DFT results

MnGeSi<sub>2</sub>N<sub>5</sub> (space group No. 11) by r²SCAN → theoretical density 4.21 g/cm³, energy relative to the most stable decomposition products 51 meV per atom, cohesive energy 5.28 eV/atom
AuSbF<sub>2</sub> (space group No. 5) by r²SCAN+rVV10 → theoretical density 8.56 g/cm³, energy relative to the most stable decomposition products 37 meV per atom, cohesive energy 3.74 eV/atom, D(E<sub>F</sub>) 0.11 per eV per atom